First-principles data

r2SCAN gives the (100) surface of Zr4Cu2In5 (space group P2/m) (remark: on the first side of (100), next to In and Zr) a r2SCAN energy of H2 fragments coadsorbed on neighboring sites of -0.99 eV. r2SCAN gives PtCaGe (space group Pnma, orthorhombic) (face: (1 0 1)) a mean specific surface energy of the Wulff polyhedron of 0.91 J m⁻², a proportion of the equilibrium particle surface occupied by the dominant facet type of 44.5 %, a flatness of the equilibrium crystal habit of 1.1, an elongation of the equilibrium morphology of 1.2, a sphericity of the Wulff shape of 0.91 and a formation energy ΔEf for a 5 nm crystallite of -0.833 eV per atom. r2SCAN predicts that Ca9Ge5 (space group P63/m) has a calculated density of 3.11 g cm⁻³, a signed distance to the hull of all other phases (positive above) of 44 meV per atom and a cohesion energy of 3.41 eV per atom. r2SCAN predicts that the (10-12) ZnMg2P2 surface (space group P3m1, trigonal) has a surface energy of 0.73 J m⁻².